Q: What does RPA@PBEsol give for tetragonal HfMnIr$_2$Co$_2$Al$_2$ (P-4m2) (remark: doubtful: it includes the strain energy of another functional's geometry)?
A: The ΔH$_f$ is -0.63 eV atom⁻¹.

Q: What does LDA give for orthorhombic barium gold oxide (BaAuO$_2$) (Cmmm) (remark: doubtful: it includes the strain energy of another functional's geometry)?
A: The ΔH$_f$ is -1.54 eV atom⁻¹.

Q: What does r2SCAN give for monoclinic barium strontium cobalt oxide (BaSr$_2$Co$_3$O$_6$) (C2)?
A: The ΔH$_f$ is -2.00 eV atom⁻¹.

Q: What does HSE06 give for NaCaInF6 (P3)?
A: The ΔH$_f$ is -3.15 eV atom⁻¹.

Q: What does LAK give for tetragonal tin zirconium titanium oxide (SnZrTi$_2$O$_8$) (P422)?
A: The ΔH$_f$ is -3.04 eV atom⁻¹.

Q: What does TM give for monoclinic FeCSi (C2/m) (FM) (remark: doubtful: it includes the strain energy of another functional's geometry)?
A: The ΔH$_f$ is 0.15 eV atom⁻¹.

Q: What does HSE06 give for monoclinic MgCu$_2$SiSSe$_3$ (Cm)?
A: The ΔH$_f$ is -0.73 eV atom⁻¹.

Task: estimate the r2SCAN+rVV10 result for Pb7S5Se2 (C2/m) (remark: doubtful: it includes the strain energy of another functional's geometry).
Answer: ΔH$_f$ -0.73 eV atom⁻¹

Task: estimate the r2SCAN result for InGa2AlAs4 (I-4).
Answer: ΔH$_f$ -0.48 eV atom⁻¹

Task: estimate the PBEsol result for monoclinic Ti$_2$Co$_2$SiGe (Pm) (Pm configuration, 58% heteroatomic pairs).
Answer: ΔH$_f$ -0.79 eV atom⁻¹

Task: estimate the HSE06 result for trigonal Sn$_7$Ge$_4$Si (P3m1) (remark: doubtful: it includes the strain energy of another functional's geometry).
Answer: ΔH$_f$ 0.10 eV atom⁻¹

Task: estimate the r2SCAN+rVV10 result for Sn2WMoS8 (P3m1).
Answer: ΔH$_f$ -0.53 eV atom⁻¹

Q: What does PBEsol give for tetragonal Fe-Ni-Cu compound FeNiCu$_2$ (P4mm)?
A: The ΔH$_f$ is 0.04 eV atom⁻¹.

Q: What does PBEsol give for cubic Ru-Ni compound RuNi$_3$ (Pm-3m)?
A: The ΔH$_f$ is 0.15 eV atom⁻¹.

Task: estimate the LDA result for cubic Y$_3$SiN (Pm-3m) (remark: doubtful: it includes the strain energy of another functional's geometry).
Answer: ΔH$_f$ -1.15 eV atom⁻¹

Task: estimate the HSE06 result for orthorhombic CdZn$_3$S$_2$Se$_2$ (Cmm2) (remark: doubtful: it includes the strain energy of another functional's geometry).
Answer: ΔH$_f$ -0.84 eV atom⁻¹

Task: estimate the PET-OMat-S (machine-learned potential) result for ScCu2GeP (I4mm).
Answer: ΔH$_f$ -0.45 eV atom⁻¹

Q: What does PET-MAD-S 1.6 (machine-learned potential) give for trigonal lithium tin phosphide (Li$_2$SnP$_2$) (P-3m1)?
A: The ΔH$_f$ is -0.35 eV atom⁻¹.

Task: estimate the PBEsol+D3 result for rhombohedral magnesium mercury selenide (Mg$_5$Hg$_2$Se$_7$) (R3m) (remark: doubtful: it includes the strain energy of another functional's geometry).
Answer: ΔH$_f$ -0.93 eV atom⁻¹

Task: estimate the rSCAN result for monoclinic silver aluminum lead sulfide (AgAlPbS$_4$) (C2) (remark: doubtful: it includes the strain energy of another functional's geometry).
Answer: ΔH$_f$ -0.51 eV atom⁻¹

Task: estimate the vdW-DF3-opt1 result for monoclinic InSbS$_2$ (C2/m) (remark: doubtful: it includes the strain energy of another functional's geometry).
Answer: ΔH$_f$ -0.46 eV atom⁻¹

Task: estimate the WC result for tetragonal Hf$_4$N$_2$O$_5$ (I4cm) (remark: doubtful: it includes the strain energy of another functional's geometry).
Answer: ΔH$_f$ -3.18 eV atom⁻¹

Q: What does PBEsol give for Li2CrBr5 (Cm)?
A: The ΔH$_f$ is -1.20 eV atom⁻¹.

Q: What does HSE06 give for tetragonal sodium magnesium titanium sulfide (Na$_2$MgTiS$_4$) (I-42m)?
A: The ΔH$_f$ is -1.35 eV atom⁻¹.

Q: What does MACE-MPA-0 (machine-learned potential) give for orthorhombic La-Fe-Ag compound La$_2$Fe$_2$Ag (Cmmm)?
A: The ΔH$_f$ is -0.01 eV atom⁻¹.

Task: estimate the PBEsol result for tetragonal Co-Mn compound CoMn (P4/mmm).
Answer: ΔH$_f$ -0.04 eV atom⁻¹

Task: estimate the SevenNet-l3i5 (machine-learned potential) result for rhombohedral Cr-Fe-Pd compound CrFe$_5$Pd (R3m).
Answer: ΔH$_f$ -0.04 eV atom⁻¹

Task: estimate the GAM result for SrHfF6 (R-3).
Answer: ΔH$_f$ -3.86 eV atom⁻¹

Q: What does MACE-MPA-0 (machine-learned potential) give for orthorhombic cadmium tin magnesium oxide (Cd$_2$SnMgO$_4$) (Imm2)?
A: The ΔH$_f$ is -1.38 eV atom⁻¹.

Task: estimate the PET-MAD-S 1.6 (machine-learned potential) result for hexagonal magnesium tin selenide (MgSnSe$_2$) (P-6m2).
Answer: ΔH$_f$ -0.74 eV atom⁻¹

Task: estimate the r2SCAN result for rhombohedral strontium lutetium indium oxide (Sr$_2$LuIn$_3$O$_8$) (R-3m).
Answer: ΔH$_f$ -2.52 eV atom⁻¹

Task: estimate the PBEsol result for La3Rh4Sn4 (Immm).
Answer: ΔH$_f$ -0.73 eV atom⁻¹